Simulation summary

CdCl4Ni [No. 12], [010] axis strained uniaxially by -2.4% by rVV10 => lowest zone-centre optic mode frequency (negative when imaginary) 73.84 1/cm
alpha-quartz O2Si [No. 152] by DFT (PBEsol) => lowest zone-centre optic mode frequency (negative when imaginary) 121.5 1/cm
F6NaRbTi [No. 216] by PET-MAD-S 1.6 (machine-learned potential) => lowest zone-centre optic mode frequency (negative when imaginary) 70.07 1/cm
InN [No. 216], [111] axis strained uniaxially by -2% by DFT-LDA => lowest zone-centre optic mode frequency (negative when imaginary) 475.4 1/cm
PbSnTe2 [No. 123], [100] axis strained uniaxially by +0.75% by PET-MAD-S 1.6 (machine-learned potential) => lowest zone-centre optic mode frequency (negative when imaginary) -46.75 1/cm
Hf3N8Sn3 [No. 174] by PET-OMAD-S (machine-learned potential) => lowest zone-centre optic mode frequency (negative when imaginary) -219.1 1/cm
GeSi2 [No. 156] by PW91 => lowest zone-centre optic mode frequency (negative when imaginary) 72.54 1/cm
ZrHfO4 [P-4m2] by DFT (PBE) => lowest zone-centre optic mode frequency (negative when imaginary) 54.33 1/cm
Si3Ge5 [Pmm2], -0.75% biaxial strain in the (100) plane by Tersoff (force field) => lowest zone-centre optic mode frequency (negative when imaginary) 116.0 1/cm
BiCa6N2Sb [No. 225] by PET-OMat-S (machine-learned potential) => lowest zone-centre optic mode frequency (negative when imaginary) 77.34 1/cm
ordered Hg0.5Cd0.5S0.5Te0.5 [No. 160] by PET-OMat-S (machine-learned potential) => lowest zone-centre optic mode frequency (negative when imaginary) 26.51 1/cm
2H-CSi by GFN1-xTB (tight binding) => lowest zone-centre optic mode frequency (negative when imaginary) 232.6 1/cm